Computed values

[r2SCAN ΔSCF on r2SCAN+rVV10 geometries] hydroxylated (-111) surface of monoclinic HfO2 with 2.3 terminal and 2.3 bridging OH groups per nm², surface Hf atom (bonded to 6 O, and to N of the adsorbate; 1.8 Å below the adsorbate-free surface's top heavy atom) beside intact adsorbed tBuNH2, coverage 0.76 per nm² (remark: its lab check passed, but had no case like this; less sure for a transition metal in a compound): Hf 4f7/2 chemical shift referenced to the substrate's own Hf 4f7/2 line = 0.13 eV, Hf 4f7/2 BE shift from the substrate line (initial-state part only) = 0.10 eV, final-state relaxation term in BE(Hf 4f7/2) − BE(substrate Hf 4f7/2) = 0.03 eV